DFT results

HSE06 on r²SCAN geometries gives an In atom (neighbours O at 2.11, 2.13, 2.19, 2.24 and 2.32 Å; nearest metal Zn at 3.11 Å; 4.28 Å from the defect) at an O vacancy (charge +1; the missing O was bonded to 1 In, 1 Ga and 1 Zn; nearest metals Ga at 1.7 Å, Zn at 2.1 Å, In at 2.4 Å, Zn at 3.0 Å and Ga at 3.5 Å) in amorphous InGaZnO4 (remark: a learned potential made the glass; this form is never the stable one in HSE06) a spin-up minus spin-down s-electron count in the atomic PAW sphere of 0.002 electrons, a p-projected spin density integrated over the atomic PAW sphere of 0.000 electrons and a nd↑ − nd↓ in the atom's PAW sphere of 0.000 electrons.

HSE06-D3(BJ)//r²SCAN+rVV10 gives the reaction [C6H6N]* + Mo(CO)6 → [C6H6N]Mo(CO)5* + CO at a full inhibitor layer of aniline (bound by aniline + OH* → C6H6N* + H2O; 4.5 per nm²) on amorphous Al₂O₃ surface bearing 7.2 OH groups per nm² (cell footprint 1.11 nm²) (remark: not checked against measurements; from a constrained structure, not a true saddle; one patch of a glass that a learned potential made; the slab has a lower form) a transition-state energy relative to the separated reactants of 5.99 eV and an Ea from the adsorbed state of 6.38 eV.

hybrid DFT (HSE06) gives an O vacancy (charge +1; the missing O was bonded to 1 In, 2 Ga and 1 Zn; nearest metals Ga at 1.8 Å, In at 2.3 Å, Zn at 2.7 Å, Ga at 2.8 Å and Zn at 3.2 Å) in non-crystalline In–Ga–Zn oxide with [In]:[Ga]:[Zn] = 1:4:1 (remark: not checked against measurements; a learned potential made the glass) an energy relative to the average of the two neighboring charge states (positive if this form is never stable) of 0.53 eV.

B2GP-PLYP-D3(BJ)//ωB97X-D3(BJ) predicts that the gas-phase dissociative ionization e⁻ + RhCp(CNMe) → RhCp + CNMe⁺ + 2 e⁻ (CNMe: methyl isocyanide) (remark: not checked against measurements; a ground state's spin is unsure) has a thermodynamic energy threshold E_thr at 0 K of 13.29 eV.

ωB97M-V//PBE0-D3(BJ) predicts that the gas-phase reaction Ir(iPr-amd)(CO)2 → Ir(iPr-amd)(CO) + CO (iPr-amd: N,N'-diisopropylacetamidinato) (remark: not checked against measurements) has an enthalpy of bond dissociation at 298 K of 265.6 kJ mol⁻¹, a free energy change ΔG for the reaction at 298 K, 1 bar of 219 kJ mol⁻¹, a free energy change ΔG for the reaction at 500 K, 1 bar of 186 kJ mol⁻¹ and a free energy change ΔG for the reaction at 700 K, 1 bar of 154 kJ mol⁻¹.

HSE06 on r²SCAN+rVV10 geometries predicts that Ca and Zr co-doped wurtzite Al₀.₇₅Sc₀.₂₅N (4.17% and 4.17% of cation sites, respectively) (stress-free, one Al₃₂Sc₁₂Zr₂Ca₂N₄₈ SQS, most favourable unconstrained ferroelectric reversal path identified in a cell of 48 f.u.) has a calculated bandgap (at the transition state) of 3.78 eV.

transition-state theory on r²SCAN+rVV10 predicts that one HCl molecule in amorphous SiO₂ (low density) (remark: not checked against measurements; the glass is a bond-switching model; uncertain by an order of magnitude or more; a real film may be far more permeable; in some cells the top is approximate, as no saddle converged) has a lg P at 200 °C (permeability P in mol/(m·s·Pa), dilute permeant, median over 5 cells) of -14.7, a lg P at 400 °C (permeability P in mol/(m·s·Pa), dilute permeant, median over 5 cells) of -14.8 and a lg P at 900 °C (permeability P in mol/(m·s·Pa), dilute permeant, median over 5 cells) of -14.7.

DFT (r2SCAN) gives an O atom (bonded to 3 Ga; 2.80 Å from the defect) at interstitial H (charge -1; as a hydroxyl; nearest metals Ga at 2.5 Å, Ga at 2.6 Å, Ga at 2.6 Å, In at 2.7 Å and Ga at 3.4 Å) in non-crystalline In–Ga–Zn oxide with [In]:[Ga]:[Zn] = 1:2:1 (remark: such values missed their lab check; a learned potential made the glass; metals trap two of the electrons, and in HSE06 such forms are almost never as stable as charge +1; includes a lasting rearrangement of the glass) a ¹⁷O quadrupole coupling C_Q (eQV_zz/h) of 4.27 MHz and an asymmetry parameter η of the electric field gradient tensor of 0.65.

hybrid DFT (HSE06) gives interstitial Na in polar orthorhombic zirconium oxide (remark: this charge state isn't settled) a distance between Na and its nearest neighbor O in the +1 charge state of 2.01 Å and a distance between Na and its nearest neighbor O in the -1 charge state of 2.02 Å.

DFT (r2SCAN) gives Tl-doped Ge (Fd-3m, 3.12 at.% substitutional Tl, 1.4×10²¹ cm⁻³) (periodic charge-neutral doping, pristine r2SCAN lattice constants, SOC not included, using the L-valley conduction band edge) (remark: the same calculation in HSE06 missed its lab check; the band edge that is followed isn't the host's outermost in this method) a calculated shift in bandgap energy from the undoped to the doped crystal (host-like band edges) of -0.164 eV.

rev-vdW-DF2//r²SCAN+rVV10 gives the reaction Si2H6(g) + H* → SiH3* + SiH4(g) (exchange with a surface group; the molecule's Si atom gives one of its own H atoms to the leaving group, and takes the surface's) at a surface Si atom on H-covered Si(001)-2×1, strained by −3.0% in its plane (2.22 nm² cell) (remark: not checked against measurements) an activation barrier from the adsorbed state of 1.71 eV, a transition-state energy relative to the separated reactants of 1.41 eV, a barrier for the back reaction of the adsorbed products of 1.87 eV and an overall barrier height, largest energy difference between any state and a later, higher one, counting desorption of 1.71 eV.

DFT (r2SCAN) predicts that defect-free O site near the all-amorphous interface of Al₂O₃ on InGaZnO₄ (1.2 Å into the amorphous Al2O3 from interface 1, total charge +1, reaction: O-H → H on another O, sought towards the channel's middle) (remark: one path at one site in one model; not checked against measurements) has a ΔE‡ (forward) of 0.27 eV.

CCSD(T)//ωB97X-D3(BJ) predicts that the gas-phase ion-pair formation e⁻ + SiMe(OH)3 → Si(OH)3⁺ + CH3⁻ + e⁻ (remark: not checked against measurements) has a thermodynamic energy threshold E_thr at 0 K of 10.80 eV.

r²SCAN+rVV10//rev-vdW-DF2 predicts that SiBr₂N(CH₃)₂(ads) → SiBrN(CH₃)₂(ads) + Br(ads) on Si-terminated TaSi₂(101̄2) (remark: not checked against measurements) has a reaction energy relative to isolated adsorbed species, without coadsorbate interactions of -0.45 eV.

harmonic transition-state theory on r²SCAN+rVV10//rev-vdW-DF2 gives the surface reaction CH₃CH(CH₂)NCHCHNCH(CH₃)CH₃* → CH₃CH(CH₃)NCHCHNC(CH₂)CH₃* + H* on the Ni-terminated δ-Ni₂Si(100) surface (axes b < a < c) (remark: the same calculation in rev-vdW-DF2 missed its lab check on barriers) a log10 k_fwd (s⁻¹) at 200 °C of 7.9, a log10 k_fwd (s⁻¹) at 300 °C of 8.7, a log10 k_fwd (s⁻¹) at 400 °C of 9.3 and a 300 °C reverse rate constant per site at unit coverages, log10(k/s⁻¹) of 4.0.

ωB97X-D3(BJ) predicts that gaseous W(NtBu)(NMe2)2 (name: (tert-butylimido)bis(dimethylamido)tungsten) has a Hirshfeld charge q(W) of 0.30 e, a sum of Hirshfeld atomic charges over the N-t-Bu ligand of -0.19 e and a Hirshfeld fragment charge of each dimethylamide ligand of -0.05 e.

r²SCAN+rVV10 gives a substrate-free Hf₀.₅Zr₀.₅O₂ film with a thickness of 6 cation layers, cut parallel to the (001) plane of the polar Pca21 crystal (polar axis c, Hf and Zr in alternate planes, with 2 × (OH⁻ added on the positive face and H⁺ added on the negative face) per 26 Å² cell, faces named by its polarization as cut) (remark: not checked against measurements; the film left that phase as it relaxed, and what it became depends on the search) an average cation Bader charge in cation layer 1 (counted from the positive polar surface) of 2.64 e, an average cation Bader charge in cation layer 2 (counted from the positive polar surface) of 2.66 e, an average cation Bader charge in cation layer 3 (counted from the positive polar surface) of 2.66 e, an average cation Bader charge in cation layer 4 (counted from the positive polar surface) of 2.66 e, an average cation Bader charge in cation layer 5 (counted from the positive polar surface) of 2.66 e and an average cation Bader charge in cation layer 6 (counted from the positive polar surface) of 2.64 e.

optB88-vdW//rev-vdW-DF2 predicts that (CH3)3CN adsorbed on Mo(110) precovered with 9.1 O per nm² (1.75 nm² cell) (remark: the same calculation in rev-vdW-DF2 missed its lab check on clean surfaces) has a formation energy relative to CH₄(g), NH₃(g) and H₂(g) of 0.93 eV.

ωB97M-V/SMD//B3LYP-D4 predicts that HCl-induced splitting of Hf(OH)₂F-OHf(OH)₃ (HfO₂ model cluster) at its Hf–O bond under aqueous conditions (via initial addition of the incoming ligand to the metal, 1 M etchant as a preformed complex, 3 added explicit waters) (remark: this method missed its lab check; includes the metal's uptake of water; the metal may hold too few waters; forms with a further bridge, which can be much lower, were left out) has a ΔE_elec of the reactant complex vs. separated reactants of -193.9 kJ mol⁻¹, a ΔE_elec of TS1 (Hf-Cl formation) vs. separated reactants of -179.6 kJ mol⁻¹, a ΔEel of the intermediate vs. separated reactants (scissile bond intact, new non-aqua ligand on the metal) of -219.5 kJ mol⁻¹, an electronic energy ΔE of the second TS (rupture of the Hf–O bond) measured from the separated reactants of -157.4 kJ mol⁻¹ and an Eel(product complex) − Eel(separated reactants) of -170.6 kJ mol⁻¹.

transition-state theory on optB88-vdW//r²SCAN+rVV10 predicts that tetrakis(tert-butoxo)hafnium adsorbed on a full inhibitor layer of acetylacetone (enol) (bound by Hacac → C5H7O2* + ½ H2; 2.7 per nm²), less one molecule per cell, on pristine Cu(111) (cell footprint 1.48 nm²) (remark: not checked against measurements; the inhibitors move aside, over an unknown barrier; with estimated vibrations) has an Ea(molecular desorption, 250 °C) in the Arrhenius rate law of 1.24 eV, a log10 of the rate constant for non-dissociative desorption in s⁻¹ at 150 °C of 6.1, a log10 of the rate constant for non-dissociative desorption in s⁻¹ at 250 °C of 8.9 and a log10 of the rate constant for non-dissociative desorption in s⁻¹ at 350 °C of 10.8.

B2GP-PLYP-D3(BJ)//ωB97X-D3(BJ) gives the gas-phase dissociation CH2tBu → CH3C(CH)(CH3)2 + H (parent molecule: neopentyl radical) (remark: not checked against measurements; a ground state's spin is unsure) a bond cleavage energy at 0 K of 4.56 eV.

r²SCAN on PBEsol geometries gives anti-site disordering in orthorhombic YAl (Cmcm) (degree of long-range order η = 0.00, 1 for perfect order, 0 for a random alloy) (remark: even the perfect host changes shape in PBEsol, so it may not keep this structure; the lattice partly rebuilt itself on relaxing; a cell changed shape, which a film might not allow) a density of states at the Fermi level of 0.74 states/(eV atom) and an excess energy per atom over the defect-free crystal of 0.169 eV atom⁻¹.

PBE0-D3(BJ)//ωB97X-D3(BJ) predicts that the gas-phase dissociation Hf(NMe2)(OH)2 → Hf(OH)2 + NMe2 (remark: not checked against measurements) has a bond cleavage energy at 0 K of 3.84 eV.

r²SCAN+rVV10 predicts that the SiH₄ adsorption complex on clean Re(0001) (molecular adsorption, coverage 0.95 nm⁻²) (remark: this method missed its lab check; partly dissociated, with a bond stretched by over 18%) has a binding energy to the surface (negative if bound) of -3.13 eV.

transition-state theory on r²SCAN+rVV10 with PBEsol's prefactor gives a single ruthenium adatom at the Sb-substituted A step (square microfacet) of Ru(0001), Sb in every third edge site (remark: this method missed its lab check on barriers; the adatom is metastable, as it's lower once it enters or rearranges the surface; functionals disagree on its spin; the slab's magnetism may be an artefact; the added element's arrangement is assumed) a periphery-diffusion hopping rate per path along the foot of the step at 25 °C of 7.3e-11 s⁻¹, a periphery-diffusion hopping rate per path along the foot of the step at 100 °C of 3e-06 s⁻¹, a periphery-diffusion hopping rate per path along the foot of the step at 250 °C of 0.55 s⁻¹ and a periphery-diffusion hopping rate per path along the foot of the step at 400 °C of 450 s⁻¹.

LC-ωPBE-D3(BJ)/SMD//B3LYP-D4 with no outer waters gives the aqueous conversion of [TiO(C2H4NO2)(OH)3(H2O)]²⁻ (distorted octahedral, singlet, ligand bound by 1 amine N) to [TiO(C2H4NO2)(OH)3]²⁻ (trigonal bipyramidal, singlet, ligand bound by 1 amine N) (balanced by liquid water; ligand, in any protonation state: glycinate) (remark: not checked against measurements) a standard Gibbs free energy change at 25 °C of -14.2 kJ mol⁻¹.

r²SCAN+rVV10 predicts that La-substituted GaN in the layered hexagonal phase, kept flat, with La at 16.7% cation-site occupancy (wz (0001) in-plane lattice, ε∥ = -3%, 1 SQS, Ga₄₀La₈N₄₈) has an average QTAIM atomic charge of Ga of 1.59 e, an average QTAIM atomic charge of La of 1.90 e and an average QTAIM atomic charge of N of -1.64 e.

PBE0-D3(BJ) predicts that gaseous [Ca(OMe)2]2 has a minimum Ca-O distance from the central atom to a ligand of 2.017 Å, a longest calcium-oxygen distance from centre to ligand of 2.231 Å, an IAO atomic charge at the Ca center of 1.86 e, a QTAIM charge on the central Ca of 1.62 e and a d(M···M), M = central atom of 3.372 Å.

DFT (PBEsol) gives a single Pt adatom on Rh(100) (remark: the same calculation in r2SCAN+rVV10 missed its lab check on barriers) a lowest hopping diffusion barrier of 1.044 eV and a surface exchange barrier of 1.276 eV.

HISS gives O interstitial in amorphous In₂O₃ (at a site where it rests at charge 0 as a peroxide ion, with O bonded to In at 2.24 Å, In at 2.37 Å, In at 2.47 Å, and O bonded to In at 2.28 Å, In at 2.29 Å, In at 2.31 Å) (remark: a learned potential made the glass; not checked against measurements, and a related check on crystals missed; a single hole may be bound too weakly; one site in one model) an effective U of the defect of -0.70 eV.

ωB97M-V//ωB97X-D3(BJ) predicts that gaseous ZrF4(SMe2) (name: (dimethyl sulfide)tetrafluorozirconium) (remark: not checked against measurements; spin-contaminated) has an anion VDE (anion is a weakly bound complex of fragments) of 4.19 eV.

HSE06 on r²SCAN+rVV10 geometries predicts that polar orthorhombic (Pca21) ZrO₂ with Mg on 3.12% of the cation sites and compensating vacancies on 1.56% of the O sites (εxx = εyy = 0% referred to the polar phase's (001) plane, this phase's own lowest-energy orientation, one SQS realization, Zr₃₁MgO₆₃) (remark: not checked against measurements) has a calculated bandgap (counting any defect levels) of 5.14 eV.